Computed values

Mg-Zr-Pt compound MgZr₂Pt₂ (space group P4/mbm, #127), neutral Mg vacancy, 30-site supercell, all Δμ = 0 relative to the elemental phases by PET-OMAD-S (machine-learned potential) -> defect formation energy 2.13 eV